r2SCAN gives a-TiO2-GeO2-SiO2 (18 mol% GeO2 and 9 mol% SiO2, balance TiO2) (remark: a learned potential made the glass) a total dielectric constant (electronic + ionic) of 20.8. r2SCAN predicts that a-Al2O3-HfO2-TiO2 (molar ratio 31.6:48.7:19.7) (remark: a learned potential made the glass) has a total dielectric constant (electronic + ionic) of 14.6. r2SCAN gives amorphous Ge40S37Se23 (remark: a learned potential made the glass) a total dielectric constant (electronic + ionic) of 12.5. r2SCAN predicts that amorphous Hf57Ti23W20 oxide (remark: a learned potential made the glass) has a total dielectric constant (electronic + ionic) of 18.0. r2SCAN predicts that a-Ge50Se33Si17 (remark: a learned potential made the glass) has a total dielectric constant (electronic + ionic) of 16.3. r2SCAN gives a-In2O3-ZnO-WO3-SnO2 (molar ratio 27.4:33.1:25.5:14) (remark: a learned potential made the glass) a total dielectric constant (electronic + ionic) of 14.9. r2SCAN gives amorphous Sn30In28Zn24Ga18 oxide (remark: a learned potential made the glass) a total dielectric constant (electronic + ionic) of 13.7. r2SCAN predicts that a-SnO2-In2O3-ZnO-Al2O3 (molar ratio 48.4:13.7:27.3:10.6) (remark: a learned potential made the glass) has a total dielectric constant (electronic + ionic) of 13.2. r2SCAN predicts that a-Si0.56N0.37H0.07 (2.312 g/cc) (remark: a learned potential made the glass) has a total dielectric constant (electronic + ionic) of 10.2. r2SCAN predicts that amorphous Si₃₄.₃Al₄.₁Ba₂.₉O₂₀.₅N₃₈.₁ (remark: a learned potential made the glass) has a total dielectric constant (electronic + ionic) of 8.25. r2SCAN predicts that amorphous Sn45Ge26In18Ga11 oxide (remark: a learned potential made the glass) has a total dielectric constant (electronic + ionic) of 14.0. r2SCAN predicts that a-HfO2-Sc2O3-ZrO2 (molar ratio 61.7:14.3:24) (remark: a learned potential made the glass) has a total dielectric constant (electronic + ionic) of 21.7. r2SCAN predicts that amorphous Zn66Si26W8 oxide (remark: a learned potential made the glass) has a total dielectric constant (electronic + ionic) of 9.80. r2SCAN predicts that amorphous C46H32Si12B10 at 2.359 g/cm³ (remark: a learned potential made the glass) has a total dielectric constant (electronic + ionic) of 8.38. r2SCAN predicts that a-La2O3-HfO2-Al2O3-ZrO2 (molar ratio 32.8:43.8:13.1:10.2) (remark: a learned potential made the glass) has a total dielectric constant (electronic + ionic) of 21.4. r2SCAN gives amorphous Al67B33 oxide (remark: a learned potential made the glass) a total dielectric constant (electronic + ionic) of 7.07.